First-principles data

Q: What does MACE-MPA-0 (machine-learned potential) give for CoPt4Ni8 [C2/m] (remark: without LO-TO splitting)?
A: The highest-frequency Γ mode without LO–TO splitting is 227 cm^-1.